Calculated properties

According to DFT (PBEsol), HgZn<sub>3</sub>Te<sub>4</sub> [Amm2] has a maximum first-shell bond length around mercury of 2.776 Å. According to DFT (PBEsol), Mo<sub>4</sub>HgPb [C2/m] (at 12 GPa) has a maximum first-shell bond length around mercury of 3.273 Å and a volume change of -5.573 %. At the DFT (PBEsol) level, Hg<sub>4</sub>Zn<sub>4</sub>S<sub>5</sub>Se<sub>3</sub> [Cm] (+1% uniaxial strain along [100]) shows a maximum first-shell bond length around mercury of 2.647 Å and an average transverse strain of -0.355 %. According to DFT (PBE), CdHg<sub>5</sub>S<sub>6</sub> [Pm] (-1.5% biaxial strain in the (001) plane) has a maximum first-shell bond length around mercury of 2.585 Å and an out-of-plane strain ε<sub>⊥</sub> for the (001) orientation of 1.287 %. According to DFT-LDA, Hg2Cd2SeSTe2 [#25] (-0.5% biaxial strain in the (001) plane) has a maximum first-shell bond length around mercury of 2.771 Å and an out-of-plane strain ε<sub>⊥</sub> for the (001) orientation of 0.734 %. At the DFT (PBE) level, Hg<sub>5</sub>Se<sub>2</sub>Te<sub>3</sub> [C2] (-1.5% biaxial strain in the (001) plane) shows a maximum first-shell bond length around mercury of 2.876 Å and an out-of-plane strain ε<sub>⊥</sub> for the (001) orientation of 1.742 %. According to DFT (PBEsol), Cd<sub>3</sub>HgS<sub>3</sub>Se [Pm] (+3% uniaxial strain along [001]) has a maximum first-shell bond length around mercury of 2.640 Å and an average transverse strain of -1.088 %. At the DFT (PBEsol) level, MnHg<sub>2</sub>Ga<sub>2</sub> [Fmmm] (-3.6% biaxial strain in the (001) plane) (remark: not the ground state) shows a maximum first-shell bond length around mercury of 2.908 Å and an out-of-plane strain ε<sub>⊥</sub> for the (001) orientation of 2.276 %.